1. TaNbC (No. 156): PET-OMat-S (machine-learned potential) C44 77.16 GPa, Hill-averaged Poisson ratio 0.301, polycrystalline P-wave velocity 5.623 km s⁻¹, vt (polycrystal) 2.998 km s⁻¹, Debye temperature ΘD from the average sound velocity 412.5 K
2. CoPd2Ni2 (R3m): EAM (force field) C44 46.78 GPa, highest Γ-point phonon frequency of the simulation cell 272.6 cm^-1, Hill-averaged Poisson ratio 0.348, polycrystalline P-wave velocity 4.751 km s⁻¹, vt (polycrystal) 2.293 km s⁻¹, Debye temperature ΘD from the average sound velocity 327.9 K